Simulation summary

Crystal & Space group & System & Method & Remark & Result \\
\hline
uncovered Pt(111) surface & - & reaction Ni(CO)4 → Ni(CO)3* + CO* (dissociative adsorption), slab model with a 1.07 nm² lateral cell & rev-vdW-DF2//r2SCAN+rVV10 & not checked against measurements; its electronic state is in doubt & adsorption energy before reaction (negative if bound) -2.78 eV; reaction energy (from the separated reactants to the product) -3.06 eV; reaction energy (from the separated reactants to the product, at the best site found) -3.18 eV \\
cubic Cu (copper) & Fm$\bar{3}$m & foreign Pt atom on the (111) crystal face, close-packed, square-faceted A steps separated by 12.4 Å terraces on unreconstructed vicinal (557), one Pt for every 7.6 Å of step & DFT-PBEsol & the same calculation in r2SCAN+rVV10 missed its lab check & binding energy to the step (from its best terrace site to its best step site, positive if it gathers at steps) 0.06 eV; change in the step energy per length (on moving the Pt from the terrace to the step) -7 meV/Å; log10 of the ratio of its best step site's occupancy to its best terrace site's (dilute Boltzmann estimate at 25 °C) 0.9; log10 of the ratio of its best step site's occupancy to its best terrace site's (dilute Boltzmann estimate at 200 °C) 0.6; log10 of the ratio of its best step site's occupancy to its best terrace site's (dilute Boltzmann estimate at 400 °C) 0.4 \\
F-bearing amorphous Al$_{2}$O$_{3}$, rearranged & - & recoil ejection of O from the surface, O atom 1.41 Å below the topmost atom, with 3 O-Al bonds to the surface, recoil along the outward surface normal, 1.11 nm² cell, 0 K & r2SCAN molecular dynamics & not checked against measurements; a learned potential made the glass & threshold recoil energy 12.4 eV; ratio of the threshold recoil energy to the frozen-atom removal energy 1.24 \\
monoclinic hafnium(IV) oxide & P2$_{1}$/c & W at the Hf position complexed with Si at the Hf position (W$_{Hf}$–Si$_{Hf}$), charge +1, C1 symmetry, local vibrational mode: the 2nd highest of 2, mainly a stretch of O-Si & RPBE at r2SCAN's lattice & its lab check passed, but had no case like this & harmonic wavenumber 848 cm-1 \\
vitreous Hf$_{2}$Si$_{2}$O$_{5}$N$_{2}$ & - & one H2 molecule, at one cell's bottleneck, in a ring of 3 Hf, 2 Si, 1 N and 4 O atoms, centred 1.57 Å from the nearest atom of the undisturbed glass, closest contact H to O 1.69 Å & r2SCAN+rVV10 & a learned potential made the glass; bonds of the glass change & length of the hop over the barrier 3.9 Å; largest net move of an atom of the glass in the hop over the barrier 0.4 Å; barrier of that single hop from its shallower side (at coarser settings) 0.54 eV; barrier of that single hop from its deeper side (at coarser settings) 1.85 eV \\
amorphous Al2O3 on amorphous InGaZnO4 & - & Zn atom (bonded to 4 O at 1.96 to 2.02 Å; 2.5 Å from the defect's centre; 3.9 Å into the amorphous InGaZnO4 from the interface) at an O vacancy with added H (charge +3; 1.6 Å into the amorphous InGaZnO4 from the interface) in a stack & PBEsol ΔSCF on HSE06 geometries & atoms' shifts narrowly missed their lab check; one small model of the interface; includes a wider rearrangement of the stack; an unsure alignment; atoms move off their sites; the passivant doesn't stay bonded at the defect & core-level Zn 2p binding-energy shift (relative to the same atom without the defect) 0.85 eV; initial-state part of the Zn 2p shift (relative to the same atom without the defect) 0.93 eV; final-state (screening) part of the Zn 2p shift (relative to the same atom without the defect) -0.08 eV \\
3C-carborundum & F$\bar{4}$3m & Pt at the Si position (Pt$_{Si}$), 3C polytype, charge -1, spin 3/2, about Td symmetry, nucleus: Si with 4 C at 1.87 to 1.89 Å, 6.17 Å from the atom with the most spin, mean of 12 alike & PBEsol on HSE06 geometries & - & net spin on the atom (in its Voronoi cell) 0.007 electrons \\
ZrSSe(S-Zr-Se)/HfSe$_{2}$ on sliding AbC AbC → AbC BcA, ZrSSe on top and its atoms listed from the bottom & - & registry given bottom first, anions in caps, strained to a shared lattice constant a & optB86b-vdW & not checked against measurements & lattice constant 3.718 Å; change in the electrostatic potential step (vacuum above minus below) -40.9 mV; switchable 2D polarization (half the magnitude of the change in the vertical dipole per area) 0.181 pC/m \\
vapor-phase conversion of Ti(CH$_{3}$)Cl$_{3}$ to Ti(N(CH$_{3}$)$_{2}$)Cl$_{3}$ by ligand exchange with SiH$_{3}$N(CH$_{3}$)$_{2}$ (byproduct SiH$_{3}$CH$_{3}$) & - & - & r2SCAN-D4//ωB97X-D3(BJ) & not checked against measurements & reaction enthalpy at 298 K -85.2 kJ/mol \\
near-interface Si dangling bond with three C back-bonds at Al$_{2}$O$_{3}$/4H-SiC(0001) & - & 0.9 Å into the 4H-SiC from interface 1, the Si face, (0001), of 4H-SiC against Al2O3, total charge -1, reaction: among the atoms of Si-H + H in a bond of the channel, a step that breaks C-H, Si-H, O-Al and Al-O and forms Si-C, Si-H, O-Al, Al-O, Al-H, Al-O, O-Al and Al-H & DFT-HSE06 & one path at one site in one model; a more direct path may be much lower; more than one step, with one saddle converged; not checked against measurements & energy of the transition state relative to the neutral dangling bond alone, H2 in the gas and an electron at the conduction edge of 4H-SiC 2.41 eV \\
amorphous In-Ga-Zn oxide (In:Ga:Zn = 1:3:6) & - & Zn atom (bonded to 4 O at 1.95 to 2.06 Å), defect-free, quenched sample 8 & r2SCAN with semicore states & such values missed their lab check; a learned potential made the glass & quadrupole coupling C_Q of ⁶⁷Zn 9.5 MHz \\
α-In$_{2}$Se$_{3}$-type monolayer In$_{2}$Se$_{2}$Te (Se-In-Se-In-Te, bottom to top) & - & polar form = the one with the fourfold metal at the bottom, this one polar too but AbBaC-stacked, with the cell kept at the polar form's & DFT (LDA) & not checked against measurements; rough, as the gap is nearly or fully closed; the gap closes away from the polar form, so it's sensitive to the k-mesh & energy relative to the polar form 13.15 meV per 5-atom cell \\
GaP (gallium monophosphide) & - & interstitial As (As$_{i}$), defect charge of -1 & HSE06 (partly with r2SCAN force constants) + T-matrix & not checked against measurements; the defect's scattering is probably a little low; a charged defect's resonance can depend on the cell's size; from a small supercell, whose images affect the defect strongly & lowest resonant phonon-scattering frequency (sharp or broad, from the scattering phase shifts) 1.7 THz \\
reaction Ti(N(CH3)2)3Cp(g) + 2 SiH3CH3(g) → TiSi2(s) + 3 CH3NCH2(g) + 7/3 CH3CCH(g) + 16/3 H2(g) & - & - & ωB97M-V with measured sublimation enthalpies and rev-vdW-DF2's formation energy of the solid & this method missed its lab check & reaction enthalpy at 298 K 7.29 eV \\
wurtzite CdS (P6₃mc) in which Al replaces 6.25% of the Cd atoms, a dopant density of 1.2×10²¹ cm⁻³ & - & periodic impurity array (q = 0), undoped r2SCAN+rVV10 latt. params., w/o SOC & LAK on r2SCAN geometries & not checked against measurements & band velocity relative to the undoped band's (corrected for the array's band folding, at the Fermi surface) 0.98; spectral weight kept by the unfolded band (at the Fermi surface) 92 %; share of the band on Al (at the Fermi surface) 3.1 %; share of the band on the replaced atom before doping (at the Fermi surface) 3.0 % \\
InP (indium monophosphide) & - & P-site vacancy complexed with Si at the In position (V$_{P}$–Si$_{In}$), charge +1, spin 1/2, about Cs symmetry, nucleus: P with 4 In at 2.54 to 2.59 Å, 6.62 Å from the atom with the most spin, mean of 2 alike & r2SCAN on HSE06 geometries & - & net spin on the atom (in its Voronoi cell) 0.019 electrons \\